First-principles data

hybrid DFT (HSE06) run on Ge3SeTe2 in #15 (remark: doubtful: it includes the strain energy of another functional's geometry) finished: formation energy per atom = -0.05 eV atom⁻¹
DFT (r2SCAN) run on AuAg in P-6m2 finished: formation energy per atom = -0.05 eV atom⁻¹ [observed: Ag0.5Au0.5 (alloy, Fm-3m): formation enthalpy = -0.0412 eV/atom (solid solution)]
hybrid DFT (HSE06) run on PtTiCuAl in #131 (remark: doubtful) finished: formation energy per atom = -0.66 eV atom⁻¹
DFT-LDA run on Tl2LiYI6 in #225 finished: formation energy per atom = -1.24 eV atom⁻¹
DFT (PBEsol) run on BaAg2SiS4 in #23 finished: formation energy per atom = -0.94 eV atom⁻¹
DFT (PBEsol) run on ZrNbSi2As2 in #99 finished: formation energy per atom = -0.77 eV atom⁻¹
PET-OMat-S (machine-learned potential) run on MgHg2STe2 in #156 finished: formation energy per atom = -0.45 eV atom⁻¹
DFT (PBEsol) run on V2ZnN in P63/mmc finished: formation energy per atom = -0.78 eV atom⁻¹
DFT-LDA run on TaMoSi3C5 in R3m (remark: doubtful: it includes the strain energy of another functional's geometry) finished: formation energy per atom = 0.14 eV atom⁻¹
DFT (PBEsol) run on BaLaIr2Ge2 in P4mm finished: formation energy per atom = -0.68 eV atom⁻¹
vdW-DF3-opt1 run on Hf3WCN3 in #38 (remark: doubtful: it includes the strain energy of another functional's geometry) finished: formation energy per atom = -1.39 eV atom⁻¹
DFT (PBEsol) run on NaLaSe2 in #164 finished: formation energy per atom = -1.66 eV atom⁻¹